1. Cu3Al (space group Imm2): SOGGA mean atomic volume 12.0 Å³/atom
2. Al6TeO12 (space group R-3, No. 148): r²SCAN calculated E_g^dir 4.415 eV
3. PdCd2 (space group I4/mcm), on the lattice of PdIn2: rSCAN DOS within ~0.4 eV of E_F 0.300 states/eV per atom
4. HgAg2SiS3Te (space group Cm, No. 8): r²SCAN calculated E_g^dir 0.756 eV
5. VLaNaO4 (space group P4/nmm, No. 129), -2.25% uniaxial strain along [001]: HSE12 (remark: not the ground state) calculated band gap E_g 3.28 eV
6. PtAg (space group P63/mmc): HISS mean atomic volume 16.0 Å³/atom
7. CoFeNb10 (space group I4/mmm, No. 139): HSE net magnetization 0.12 μB/atom
8. Hg2Mg3Te5 (space group R3m, No. 160): GGA-PBEsol electron band mass 0.05 m_e
9. D022 vanadium trialuminide (space group I4/mmm, No. 139), +1% biaxial strain in the (110) plane: MACE-MPA-0 (machine-learned potential) lowest zone-center optical phonon frequency (negative if imaginary) 186.6 cm^-1
10. CaIn2SiGe (space group C2/m): GGA-PBEsol bulk elastic modulus 52 GPa
11. TaAg3S3Te (space group R3m, No. 160): rev-vdW-DF2 E_f -0.44 eV per atom
12. SrPdIn (space group C2/m): HSE calculated band gap E_g 0.00 eV
13. Mg3Cd2HgSe6 (space group P3m1): r²SCAN+SOC calculated band gap E_g 0.96 eV
14. TiZrHfS6 (space group R3, No. 146): HSE06+D3(BJ) calculated band gap E_g 1.06 eV
15. AlIr2Sr2Si (space group P4mm, No. 99), -1.5% biaxial strain in the (001) plane: TM DOS within ~0.2 eV of E_F 0.554 states/eV per atom, E(ε) − E(0) 6.481 meV per atom, mean biaxial stress (tension positive) -2.894 GPa
16. rock-salt strontium oxide (space group Fm-3m, No. 225), -2.4% uniaxial strain along [111]: HSE calculated band gap E_g 4.74 eV; vs experiment: unstrained SrO (rock-salt, Fm-3m): band gap = 5.9 eV
17. CuScMg (space group I4mm, No. 107): PET-OMat-S (machine-learned potential) lowest zone-center optical phonon frequency (negative if imaginary) 175.0 cm^-1
18. Cu5Pd (space group P-62m, No. 189), on the lattice of PdZn5: r²SCAN DOS within ~0.2 eV of E_F 0.356 states/eV per atom, direction-averaged Drude plasma frequency 7.045 eV, in-plane Drude plasma frequency 7.171 eV, free-carrier plasma energy in the c direction 6.788 eV, orientationally averaged ρλ figure of merit 8.769 10⁻¹⁶ Ω m², product of resistivity and electron mean free path in the ab plane 8.441 10⁻¹⁶ Ω m²
19. Al4NP2As (space group Pmm2), -0.5% uniaxial strain along [001]: HLE17 calculated E_g^dir 1.522 eV
20. Cd3ZnMg2S2Se4 (space group P1, No. 1): HSE mean nearest-neighbour (NN) distance of zinc for a coordination number of 4 2.456 Å
21. Al2Ru (space group Fddd, No. 70), -0.75% uniaxial strain along [010]: HSE calculated E_g^dir 1.745 eV, E(ε) − E(0) 0.796 meV per atom, uniaxial normal stress (compression negative) -2.511 GPa
22. RuMo2V3 (space group P4/mmm, No. 123): MS0 E_f -0.28 eV per atom
23. CdAu2Sr (space group R-3m, No. 166), on the lattice of SrAu2In: r²SCAN mean nearest-neighbor separation 2.938 Å, mean distance between the cadmium site and the 6 closest atoms 2.831 Å
24. Zn2CuLi (space group P6_3/mmc, No. 194): GGA-PBEsol bulk elastic modulus 71 GPa
25. Sn2HgMgP4 (space group I-4, No. 82): WC calculated E_g^dir 0.505 eV
26. BaSrCa2Pt (space group P4/mmm): r²SCAN ρ × λ parallel to the c axis 31.45 10⁻¹⁶ Ω m²
27. trigonal silver dicyanamide (space group P3_121, No. 152), +4.5% shear strain between [0001] and [11-20]: HISS calculated E_g^dir 5.175 eV
28. NiFe5 (space group P4/mmm, No. 123): PBEsol+DMFT (remark: not the ground state) largest long-lived d-shell local moment in the paramagnetic state 1.925 μB, highest instantaneous on-site magnetic moment of the d electrons 2.443 μB
29. Tl3Ce3Se2STe3 (space group Cm, No. 8): PBEsol+SOC net magnetization 0.24 μB/atom
30. Ga4As2PSb (space group I-4, No. 82): PET-OMAD-S+D3(BJ) (machine-learned potential) E_f -0.22 eV per atom
31. SnZrHf2Se2S6 (space group Cm, No. 8): r²SCAN+rVV10 ρ 5.380 g cm⁻³, mean nearest-neighbor separation 2.563 Å, unit-cell parameter a 11.99 Å, b lattice parameter 7.395 Å, unit-cell edge length c 8.737 Å, β (conventional cell) 133.1 degrees
32. MnSb2O6 (space group P-31m): SCAN (remark: doubtful: it includes the strain energy of another functional's geometry) E_f -1.70 eV per atom